crystal, space group, case, method, remark, result, measured
MoN₅Ti₄, C2/m, "S-on-N substitution (next to 2 Mo and 4 Ti), 1/15 substitution", r2SCAN, doubtful: it includes the strain energy of another functional's geometry, substitutional energy 2.41 eV, -
Mg2CdZnO4, R-3m, "(11-20) surface, 4.6 Å film", PBEsol, -, surface energy per unit area 1.82 J/m², -
Ge₂Si₅, C2/m, "neutral Ge vacancy (next to 1 Ge and 3 Si), 42 atoms per supercell", PBEsol, -, mean radial displacement of the defect's first coordination shell (positive outward) -0.387 Å; largest atomic shift in the host crystal 0.601 Å, -
GaInSe₂, P6₃mc, -, PET-OMat-S+D3(BJ) (machine-learned potential), -, bulk modulus 30 GPa, -
H₂O₆V₂Zr, -, "neutral vanadium vacancy in a sheet, 33 atoms per supercell", HSE06, doubtful, calculated largest Eg near the Fermi energy 2.414 eV, -
Hf₂S (dihafnium sulfide), P6₃/mmc, "Cl-on-S substitution, 1/8 substitution", MS2, doubtful: it includes the strain energy of another functional's geometry, substitutional energy 1.93 eV, -
Hg₄SeTe₄Zn, R3m, -, PET-OMat-S (machine-learned potential), -, E_form -0.21 eV atom⁻¹, -
AsGa₅P₄, Imm2, "(100) surface plane, 5.9 Å thick film", PBE, -, mean nearest-neighbor separation 2.374 Å; film thickness (nucleus to nucleus) 4.548 Å; minimum interatomic distance 2.346 Å, -
CsI (cesium iodide), -, "(110)-oriented film, roughly 10 angstroms thick", PBE, -, a 4.670 Å; b-axis lattice constant 6.604 Å; mean nearest-neighbor separation 4.001 Å; distance between the outermost atomic planes 6.572 Å, -
Al₈SSe₇, Cm, "neutral Li interstitial, relative to the pure elements, supercell of 32 atoms", r2SCAN+D4, doubtful: it includes the strain energy of another functional's geometry, energy of formation -0.24 eV, -
hexagonal diamond silicon, P6₃/mmc, "(11-20) surface plane, H-capped slab of thickness 11.5 Å", PBE0@PBE, -, calculated lowest direct bandgap 2.660 eV, bulk Si (Fd-3m): smallest direct gap = 3.48 eV
Mo3TlTe3, P63/m, "Cd substituting for Tl, 1 in 4", PBEsol, -, substitutional energy 0.69 eV, -
O₅PTa, P4/nmm, "(100) surface plane, 6.5 Å thick film", vdW-DF-cx, -, calculated band gap 2.90 eV, -
CdO₃Sn₂, C2/m, "N-on-O substitution (next to 1 Cd and 3 Sn), 1/18 substitution", PBE+D3(BJ), -, total spin moment ms of the cell 1 μ_B; maximum local spin moment 0.115 μ_B, -
KMnP, P4/nmm, "(100) surface plane, 9.5 Å thick film", PBE, not the ground state, DOS within ~0.2 eV of EF 0.593 states/eV per atom; spin polarization ratio near the Fermi energy -19.42 %; maximum local spin moment 2.738 μ_B, -
Se₄TiZr, P2/m, -, LDA, -, E_form -1.27 eV atom⁻¹, -